DFT results

Calculations on MnFe2 (Fmmm) with PBEsol yield a DOS within ~0.4 eV of EF of 1.247 states/eV per atom, a near-EF spin polarization of 39.97 % and a largest atomic spin magnetic moment of 2.056 μB.

With r2SCAN, we obtain for Sc6In2CN (P4/mmm) (1/1 superlattice) a formation energy per atom of -1.08 eV atom⁻¹.